a regular Ge-Ge bond with added H near the interface of GeO2 on Ge(001), 1.1 Å into the Ge from interface 1 by HISS (remark: one site in one model; a metastable level in HSE06; the passivant doesn't stay bonded at the defect; the defect moves or rebonds away from this site; includes a wider rearrangement of the stack; the same calculation in HSE06 missed its lab check) => transition level above valence band of Ge (+1/0) 0.57 eV, transition level above valence band of Ge (0/-1) 0.26 eV